monoclinic Hf2PtN2I4 (#12) | r2SCAN+D4 | minimum optical phonon frequency at q = 0 15 cm-1 | highest zone-centre phonon wavenumber with the longitudinal-optical (LO) correction 658 cm-1
CsGeClF2 (P21/m) | r2SCAN+rVV10 | minimum optical phonon frequency at q = 0 30 cm-1 | highest zone-centre phonon wavenumber with the longitudinal-optical (LO) correction 564 cm-1 | average frequency of the IR-active modes 71 cm-1
AgTe (P21/c) | r2SCAN+rVV10 | minimum optical phonon frequency at q = 0 -12 cm-1 | highest zone-centre phonon wavenumber with the longitudinal-optical (LO) correction 165 cm-1
trigonal dithallium oxide (Tl2O) (#164) | r2SCAN+rVV10 | minimum optical phonon frequency at q = 0 44 cm-1 | highest zone-centre phonon wavenumber with the longitudinal-optical (LO) correction 392 cm-1 | lowest principal static relative permittivity 16.43
monoclinic TiSiSe4 (#12) | r2SCAN+rVV10 | minimum optical phonon frequency at q = 0 51 cm-1 | highest zone-centre phonon wavenumber with the longitudinal-optical (LO) correction 453 cm-1
monoclinic Hg2Sb3Br (#15) | r2SCAN+rVV10 | minimum optical phonon frequency at q = 0 22 cm-1 | highest zone-centre phonon wavenumber with the longitudinal-optical (LO) correction 186 cm-1 | average frequency of the IR-active modes 52 cm-1
hexagonal CsSb4O6I (#191) | r2SCAN+rVV10 | minimum optical phonon frequency at q = 0 33 cm-1 | highest zone-centre phonon wavenumber with the longitudinal-optical (LO) correction 731 cm-1 | lowest principal static relative permittivity 6.59
monoclinic MoNbO5Cl (#6) | r2SCAN+rVV10 | minimum optical phonon frequency at q = 0 81 cm-1 | highest zone-centre phonon wavenumber with the longitudinal-optical (LO) correction 1049 cm-1 | total width of the hyperbolic bands 666 cm-1 | frequency of the softest polar mode 193 cm-1
orthorhombic KGe5P7 (#26) | r2SCAN+rVV10 | minimum optical phonon frequency at q = 0 47 cm-1 | highest zone-centre phonon wavenumber with the longitudinal-optical (LO) correction 434 cm-1
cubic TlCuPr2 (#225) | DFT-r2SCAN | minimum optical phonon frequency at q = 0 41 cm-1 | highest zone-centre vibrational wavenumber excluding the longitudinal-optical (LO) shift 114 cm-1
trigonal Na7S2Cl3 (#156) | r2SCAN+rVV10 | minimum optical phonon frequency at q = 0 43 cm-1 | highest zone-centre phonon wavenumber with the longitudinal-optical (LO) correction 294 cm-1 | average frequency of the IR-active modes 130 cm-1
monoclinic InBi2S4Cl (#12) | r2SCAN+rVV10 | minimum optical phonon frequency at q = 0 38 cm-1 | highest zone-centre phonon wavenumber with the longitudinal-optical (LO) correction 300 cm-1 | average frequency of the IR-active modes 87 cm-1
PbCl2-type barium chlorobromide | r2SCAN+rVV10 | minimum optical phonon frequency at q = 0 52 cm-1 | highest zone-centre phonon wavenumber with the longitudinal-optical (LO) correction 224 cm-1 | average frequency of the IR-active modes 100 cm-1
K4AgCl5 (I4) | r2SCAN+rVV10 | minimum optical phonon frequency at q = 0 47 cm-1 | highest zone-centre phonon wavenumber with the longitudinal-optical (LO) correction 229 cm-1 | average frequency of the IR-active modes 105 cm-1
orthorhombic Bi2PdCs2 (#63) | r2SCAN+rVV10 | minimum optical phonon frequency at q = 0 28 cm-1 | highest zone-centre phonon wavenumber with the longitudinal-optical (LO) correction 194 cm-1
Be2B3P7O24 (P2) | r2SCAN+rVV10 | minimum optical phonon frequency at q = 0 58 cm-1 | highest zone-centre phonon wavenumber with the longitudinal-optical (LO) correction 1356 cm-1
LiSrN (P42/mmc) | r2SCAN+rVV10 | minimum optical phonon frequency at q = 0 120 cm-1 | highest zone-centre phonon wavenumber with the longitudinal-optical (LO) correction 656 cm-1 | average frequency of the IR-active modes 286 cm-1
defect chalcopyrite HgIn2Te4 (I-4) | r2SCAN+rVV10 | minimum optical phonon frequency at q = 0 37 cm-1 | phonon ω_max 184 cm-1
orthorhombic SnCdBaAs2 (#36) | r2SCAN+rVV10 | minimum optical phonon frequency at q = 0 29 cm-1 | highest zone-centre phonon wavenumber with the longitudinal-optical (LO) correction 203 cm-1
monoclinic YBr4O3Cl (#7) | r2SCAN+rVV10 | minimum optical phonon frequency at q = 0 24 cm-1 | highest zone-centre phonon wavenumber with the longitudinal-optical (LO) correction 794 cm-1
tetragonal AuCsSe2 (#127) | r2SCAN+rVV10 | minimum optical phonon frequency at q = 0 18 cm-1 | highest zone-centre phonon wavenumber with the longitudinal-optical (LO) correction 243 cm-1
PbInCl3 (R3c) | r2SCAN+rVV10 | minimum optical phonon frequency at q = 0 37 cm-1 | highest zone-centre phonon wavenumber with the longitudinal-optical (LO) correction 237 cm-1 | average frequency of the IR-active modes 68 cm-1
orthorhombic BaSiSe3 (#36) | r2SCAN+rVV10 | minimum optical phonon frequency at q = 0 3 cm-1 | highest zone-centre vibrational wavenumber excluding the longitudinal-optical (LO) shift 466 cm-1
rhombohedral Ga2CaAs2 (#166) | DFT-r2SCAN | minimum optical phonon frequency at q = 0 76 cm-1 | highest zone-centre vibrational wavenumber excluding the longitudinal-optical (LO) shift 281 cm-1
monoclinic BiSbO3 (#11) | r2SCAN+rVV10 | minimum optical phonon frequency at q = 0 -68 cm-1 | highest zone-centre phonon wavenumber with the longitudinal-optical (LO) correction 725 cm-1
orthorhombic KGe5As5P2 (#26) | r2SCAN+rVV10 | minimum optical phonon frequency at q = 0 41 cm-1 | highest zone-centre phonon wavenumber with the longitudinal-optical (LO) correction 378 cm-1
orthorhombic LuTeI (#59) | r2SCAN+rVV10 | minimum optical phonon frequency at q = 0 44 cm-1 | highest zone-centre phonon wavenumber with the longitudinal-optical (LO) correction 180 cm-1
La3In3SnTe7 (R3) | r2SCAN+rVV10 | minimum optical phonon frequency at q = 0 40 cm-1 | highest zone-centre phonon wavenumber with the longitudinal-optical (LO) correction 151 cm-1
Li4ZnAs2 (R3m) | r2SCAN+rVV10 | minimum optical phonon frequency at q = 0 89 cm-1 | highest zone-centre phonon wavenumber with the longitudinal-optical (LO) correction 481 cm-1
monoclinic HgSCN (#12) | r2SCAN+D4 | minimum optical phonon frequency at q = 0 37 cm-1 | highest zone-centre phonon wavenumber with the longitudinal-optical (LO) correction 2162 cm-1
PbLa2S4 (P-4) | r2SCAN+rVV10 | minimum optical phonon frequency at q = 0 32 cm-1 | highest zone-centre phonon wavenumber with the longitudinal-optical (LO) correction 287 cm-1
tetragonal lanthanum oxide bromide (LaOBr) (#129) | r2SCAN+rVV10 | minimum optical phonon frequency at q = 0 96 cm-1 | highest zone-centre phonon wavenumber with the longitudinal-optical (LO) correction 530 cm-1 | lowest principal static relative permittivity 11.11